First-principles data

Formula, Symmetry, Case, observed, Theory, Remark, Work function [eV]
niobium diphosphide (NbP₂), C2/m, "(100) facet, film thickness 15.4 Å", -, LDA, -, 4.00
fcc copper, -, "(111) facet, film thickness 8.3 Å", "work function = 4.94 eV (single crystal, (111) face, clean surface)", PBEsol, -, 4.89
SnSi2CGe2, Imm2, "(100) surface, 7.5 Å film", -, PBEsol, -, 4.82
PbGeSi₆C₆Sn₂, Pm, "sheet, 2 monolayers", -, r2SCAN+SOC, doubtful, 3.88
η-AuSn₄, Ccce, "(001) facet, film thickness 6.6 Å", -, PBE, -, 4.02
MnCoSi, Pnma, "(100) facet, film thickness 11.2 Å", -, PBEsol, -, 4.21
FeMoSi₂, P2₁, "(001) facet, film thickness 14.0 Å", -, PBE, doubtful, 3.64
YScIn₂N₄, R3̄m, "(112̄0) facet, film thickness 8.3 Å", -, LDA, -, 4.13
NbMo₅, Cmmm, "(010) facet, film thickness 6.7 Å", -, PBE, -, 4.83
chromium monosilicide (CrSi), P6₃/mmc, "(112̄0) facet, film thickness 6.2 Å", CrSi (P213): work function = 3.47 eV (298 K), LDA, doubtful, 5.07
GeSb2SeTe3, -, "Pb substituting for Sb (site 2 of 2) in a sheet, under +1% of biaxial strain in its plane, 1 in 8", -, PBE, doubtful, 4.75
tungsten disilicide (WSi₂), -, "(0001) film, ~9 Å thick, outermost Si replaced by Cu", -, PBE, -, 4.86